DFT results

crystal & functional & remark & result \\
\hline
Cmcm YGe(010) on Fd-3m C(110), fit 2 & r2SCAN+rVV10 & - & shortest nearest-neighbor distance across the interface 2.06 Å \\
NaCl(110) [Fm$\bar{3}$m]/YScO$_3$(001) [Pnma], fit 3 & r2SCAN+rVV10 & - & work of separation W$_{sep}$ 1.06 J/m²; shortest nearest-neighbor distance across the interface 2.30 Å; interface dipole potential step ΔV -0.305 eV \\
NaTaO$_3$/AgTaO$_3$ heterojunction (substrate: LaGaO$_3$(001)) & a dielectric-dependent hybrid + spin-orbit coupling & this method failed a lab check: barrier for electrons & band offset CBM(AgTaO$_3$) − CBM(NaTaO$_3$) -0.280 eV \\
I4/mcm TiSb2(101) on P21/c ZrO2(110), fit 2 & r2SCAN+rVV10 with HSE06 band edges & this method failed a lab check: a barrier's change between two metals on one substrate & electron injection barrier 1.06 eV; hole injection barrier 4.14 eV \\